Simulation summary

[PBEsol] CeBr₃ in P6₃/m: a-axis length = 7.974 angstrom, c = 4.291 angstrom, density = 5.339 g cm⁻³, average distance from each atom to its closest neighbor = 3.009 angstrom, minimum nearest-neighbour distance = 3.009 angstrom [experiment: a = 7.936, c = 4.435 Å (D0_19), density 5.18 g/cm³]
[r2SCAN] SrFeB in P4/nmm, (100) surface, 5.5 Å film (remark: doubtful): work function φ = 2.98 eV
[HISS] NiTaO4 in I41md, neutral Ta vacancy, 36-atom cell (remark: doubtful): calculated largest eigenvalue gap in the neighborhood of the Fermi level = 1.025 eV, calculated E_gap (HOMO-LUMO) = 1.025 eV, cell spin magnetic moment = 5 Bohr magnetons, maximum local spin moment = 1.214 Bohr magnetons
[r2SCAN] RhMoZrHf in F4̄3m, neutral Rh on the Zr site, 32 atoms/cell: mean outward relaxation of the nearest neighbours around the defect = -0.046 angstrom, displacement d_max of the most displaced host atom = 0.131 angstrom
[HSE06] NiFe₄Mn in Amm2, (010) surface, 7.1 Å thick layer: electronic density of states near the Fermi level (within about 0.2 eV) = 0.212 states/eV per atom, spin polarization around the Fermi energy = 5.49 %, maximum local spin moment = 4.186 Bohr magnetons
[PBEsol+DMFT] FeMnBaAs₂ in I4̄m2, (100) surface, 3.9 Å thick layer: calculated band gap E_g = 0.00 eV
[r²SCAN-L] CaHf4Zn5 in P4/mmm: electronic density of states near the Fermi level (within about 0.2 eV) = 0.387 states/eV per atom
[HISS] Mo₂V in P2₁/m: electronic density of states near the Fermi level (within about 0.2 eV) = 0.468 states/eV per atom
[revTPSS] SrAgGe3 in I4mm, neutral Ag vacancy, 25-atom cell: electronic density of states near the Fermi level (within about 0.4 eV) = 0.328 states/eV per atom
[rigid-ion Morse (force field)] Li₂O in Fm3̄m, (311) surface, 5.5 Å thick layer: surface energy per unit area = 1.42 J/m2
[r2SCAN] C₃NH₅Br, I replacing Br in a sheet, doped with 25% iodine (remark: doubtful): EA = 2.93 eV
[HSE06] SrGeOSe₂ in P2₁2₁2₁: calculated largest eigenvalue gap in the neighborhood of the Fermi level = 3.499 eV, calculated E_gap (HOMO-LUMO) = 3.499 eV [experiment: band gap 3.16 eV (orthorhombic)]
[M08-SO] As2Se5 in Fdd2, P substituting for Se (next to 1 As and 1 Se), 1 in 20 (remark: doubtful): calculated largest eigenvalue gap in the neighborhood of the Fermi level = 3.516 eV, cell spin magnetic moment = 1 Bohr magnetons, maximum local spin moment = 0.340 Bohr magnetons
[SevenNet-l3i5 (machine-learned potential)] Zn₂HgCd₃Te₆ in Pm, neutral Zn-site vacancy (site 2 of 2), 24-atom supercell, referenced to the pure elements: formation enthalpy = 1.36 eV
[HSE06+D3(BJ)] Cu2SnGeO6 in Pmm2: calculated band gap E_g = 0.00 eV
[LDA] Cu₂AgNi in R3̄m, (112̄0) surface, 5.2 Å thick layer (remark: doubtful: it includes the strain energy of another functional's geometry): surface energy per unit area = 2.19 J/m2
[HSE03] TiNb₂HfO₈ in C2, neutral O-site vacancy (next to 2 Nb and 1 Ti), 36 atoms/cell: maximum local spin moment = 0.675 Bohr magnetons
[PBEsol] In₄PAs₂Sb in P4̄2m, neutral As on the Sb site, 32-atom supercell, referenced to the pure elements: formation enthalpy = -0.41 eV
[BEEF-vdW] CdPt₂Ca₂ in Immm, (010) surface, 11.6 Å thick layer: work function φ = 3.61 eV
[rSCAN] L12 Ni₃Mn in Pm3̄m: electronic density of states near the Fermi level (within about 0.4 eV) = 0.666 states/eV per atom, spin polarization around the Fermi energy = -29.81 %, maximum local spin moment = 3.618 Bohr magnetons [experiment: ordered moment 3.18 μB (Cu3Au type, ordered, for Mn, 298 K, neutron diffraction)]
[r2SCAN] Nb₂TaSi₂ in P4/mbm, (100) surface, 13.4 Å thick layer: work function φ = 4.29 eV
[PBEsol] Cr₂Ta in Fd3̄m, Au replacing Ta, substituted fraction x = 1/8: energy of substitution = 1.08 eV
[PBEsol] gamma-Mg₂GeO₄, In replacing Ge, substituted fraction x = 1/8: calculated largest eigenvalue gap in the neighborhood of the Fermi level = 3.058 eV, calculated E_gap (HOMO-LUMO) = 0.000 eV [experiment: Mg2GeO4 (spinel, Fd-3m): optical gap 5.1 eV (film, spectroscopic ellipsometry)]
[BEEF-vdW] GaFe₂Ti in Fm3̄m, neutral Ga-site vacancy, 32 atoms/cell: electronic density of states near the Fermi level (within about 0.4 eV) = 0.734 states/eV per atom, spin polarization around the Fermi energy = -35.98 %, cell spin magnetic moment = 11.55 Bohr magnetons, maximum local spin moment = 1.709 Bohr magnetons
[r²SCAN+rVV10] LaY3Ni8 in Cm, neutral Ni vacancy (site 3 of 4), 36-atom cell: electronic density of states near the Fermi level (within about 0.4 eV) = 0.636 states/eV per atom
[r²SCAN+D3(BJ)] GaIn₃Te₃Se in Pm: cell volume per atom = 33.1 Å³ per atom
[LDA] Au₆Mg₄CaBa in I4/mmm (remark: doubtful: it includes the strain energy of another functional's geometry): energy of mixing ΔE_mix (reference states: CaMg₂Au₃ and BaMg₂Au₃, both in space group P4/mmm) = 29.57 meV per atom
[PBEsol] Al₇Au₂Sr₃ in C2/m, In replacing Al (7-fold site), substituted fraction x = 1/21: electronic density of states near the Fermi level (within about 0.4 eV) = 0.424 states/eV per atom
[LDA] Au₂YSi₂ in I4/mmm, Sb replacing Si, substituted fraction x = 1/10 (remark: doubtful: it includes the strain energy of another functional's geometry): energy of substitution = 1.06 eV
[r2SCAN] SnAg₂BaS₂Se₂ in C2: electron effective mass = 0.29 mₑ
[PBEsol] MgRbAs in P4/nmm: electron effective mass = 0.13 mₑ
[r²SCAN+rVV10] FeNbGe in Pnma (remark: doubtful: it includes the strain energy of another functional's geometry): heat of formation = -0.24 eV/atom